{"formula": "Ga2LuLaO6", "sg": "R32, no. 155", "xc": "GGA-PBEsol", "remark": "doubtful: the cell and its end members may not have kept one structure", "LaGaO3–LuGaO3 mixing energy (R-3c endmembers as reference) [meV atom⁻¹]": 15.80}
{"formula": "(11-20)-oriented NiCo2Ir surface", "sg": "P-6m2, no. 187", "case": "5.2 Å film", "xc": "GGA-PBEsol", "magnetization M [μB per atom]": 1.25}
{"formula": "SnO2", "sg": "P-3m1, no. 164", "xc": "r2SCAN meta-GGA", "effective mass of electrons [m_e]": 0.29, "measured": "SnO2 (P42/mnm): electron mass 0.3 m_e (density-of-states)"}
{"formula": "(010)-oriented PdIrLa2 surface", "sg": "P21/m, no. 11", "case": "6.5 Å film", "xc": "N12", "remark": "doubtful: it includes the strain energy of another functional's geometry", "E_surf [J m-2]": 1.13}
{"formula": "cubic perovskite FeSrO3", "sg": "Pm-3m, no. 221", "case": "Hf_Sr center, 1 in 7", "xc": "HSE06 hybrid DFT", "total magnetization of the cell [μ_B]": 30, "highest spin moment of any atom [μ_B]": 3.853}
{"formula": "CuPS", "sg": "Pnma, no. 62", "xc": "DFT-LDA", "electronic DOS in a window of about ±0.4 eV centered on the Fermi energy [states/eV per atom]": 0.104}
{"formula": "Y2Ge", "sg": "P31m", "case": "As substituting for Ge (site 2 of 2), 1 in 9", "xc": "r2SCAN meta-GGA", "lattice constant a [Å]": 7.912, "lattice parameter c [Å]": 4.266, "average bond length at the dopant site (9 nearest neighbors) [Å]": 3.136, "ΔV_atom/V_atom [%]": -0.230}
{"formula": "Cr3Mn4", "sg": "I4/mmm", "xc": "MEAM (force field)", "isotropic shear modulus μ (Hill approximation) [GPa]": 64.96, "VRH-averaged elastic modulus E [GPa]": 170.6, "stiffness matrix element C11 [GPa]": 233.0, "stiffness matrix element C12 [GPa]": 95.58, "stiffness matrix element C13 [GPa]": 129.4, "stiffness matrix element C33 [GPa]": 195.3}
{"formula": "Sr2AsCl", "sg": "R-3m, no. 166", "xc": "GGA-PBEsol", "stiffness matrix element C13 [GPa]": 19.26, "stiffness matrix element C33 [GPa]": 39.22, "stiffness matrix element C44 [GPa]": 18.89, "ν_H": 0.247, "longitudinal sound velocity v_l (polycrystalline) [km s⁻¹]": 3.775, "transverse sound velocity v_t of the polycrystalline aggregate [km s⁻¹]": 2.188}
{"formula": "ordered AlP0.4Sb0.6", "sg": "Imm2, no. 44", "case": "v_Sb^{0} center (site 1 of 2), 30-atom cell", "xc": "r2SCAN meta-GGA", "mean outward relaxation of the nearest neighbours around the defect [Å]": -0.225, "maximum atomic displacement in the host lattice [Å]": 0.648}
{"formula": "Ba2AuP", "sg": "R-3m", "case": "(11-20) surface, 4.6 Å film", "xc": "HSEsol+SOC", "E_vac − E_CBM [eV]": 1.94}
{"formula": "C16 CuAl2", "xc": "MS-B86bl", "electronic DOS in a window of about ±0.4 eV centered on the Fermi energy [states/eV per atom]": 0.334}
{"formula": "Mg8O2AsS5", "sg": "P1, no. 1", "case": "close pair", "xc": "HSE06 hybrid DFT", "calculated maximum gap around the Fermi energy [eV]": 2.173, "calculated HOMO-LUMO gap [eV]": 2.173, "pair interaction energy E_int (negative values indicate attraction) [eV]": -1.349}
{"formula": "Ir3Sc3Ge2Si", "sg": "P31m, no. 157", "xc": "optB88-vdW", "electronic DOS in a window of about ±0.4 eV centered on the Fermi energy [states/eV per atom]": 0.341}
{"formula": "ThBaCs2S4", "sg": "P2/m, no. 10", "xc": "HSE06 hybrid DFT", "calculated maximum gap around the Fermi energy [eV]": 3.028, "calculated HOMO-LUMO gap [eV]": 3.028}
{"formula": "(001)-oriented scheelite LuPO4 surface", "case": "8.2 Å film", "xc": "GGA-PBEsol", "E_surf [J m-2]": 0.80}
{"formula": "MgGa5", "sg": "C2/m", "case": "neutral B interstitial, 36-atom cell, Mg-rich", "xc": "r2SCAN+rVV10", "energy of formation [eV]": 1.29}
{"formula": "ordered W0.5Mo0.5", "case": "(111)-cut slab, about 7 Å thick", "xc": "optB86b-vdW", "calculated E_gap [eV]": 0.00}
{"formula": "(10-10)-oriented Cu3LaGe2 surface", "sg": "P63/mmc, no. 194", "case": "10.6 Å film", "xc": "r2SCAN meta-GGA", "work function Φ [eV]": 4.31}
{"formula": "K2B2Se7", "sg": "P-1, no. 2", "case": "Se_i^{0} center, 44-atom cell", "xc": "HSE06 hybrid DFT", "calculated maximum gap around the Fermi energy [eV]": 2.381, "calculated HOMO-LUMO gap [eV]": 2.381}
{"formula": "TiZrHf4N6", "sg": "P-1, no. 2", "case": "B_N center (next to 6 Hf), 1 in 12", "xc": "r2SCAN meta-GGA", "lattice constant a [Å]": 3.204, "lattice parameter b [Å]": 5.545, "lattice parameter c [Å]": 8.435, "average bond length at the dopant site (6 nearest neighbors) [Å]": 2.273, "ΔV_atom/V_atom [%]": 1.585}
{"formula": "ilmenite-type NbLiO3", "sg": "R-3, no. 148", "case": "Pd_Li center, 1 in 8", "xc": "r2SCAN meta-GGA", "lattice constant a [Å]": 5.234, "lattice parameter c [Å]": 14.40, "average bond length at the dopant site (6 nearest neighbors) [Å]": 2.289, "ΔV_atom/V_atom [%]": 2.189}
{"formula": "Sr5InAl8", "sg": "R-3m", "xc": "r2SCAN meta-GGA", "electronic DOS in a window of about ±0.4 eV centered on the Fermi energy [states/eV per atom]": 0.416}
{"formula": "AcTlI", "case": "neutral Tl-on-I antisite in a sheet, 24-atom cell", "xc": "HSE06 hybrid DFT", "ionisation energy [eV]": 3.94}